Formula	Symmetry	System	Theory	Remark	Result
Cu2GaAlO4	C2/m	-	PBE	-	shortest Ga nearest-neighbour distance 1.999 angstrom; d$_{max}$ from Ga to its first coordination shell 2.017 angstrom
GaCuSSe	No. 9	at 4 GPa	PBEsol	doubtful	shortest Ga nearest-neighbour distance 2.274 angstrom